Crystal  Space group  System  Theory  Remark  Defect formation enthalpy ΔHf [eV]
CsNC  Amm2  neutral antisite carbon on the nitrogen sublattice (C_{N}), 36-atom cell, μi = μi(pure element)  r2SCAN  doubtful: it includes the strain energy of another functional's geometry  4.7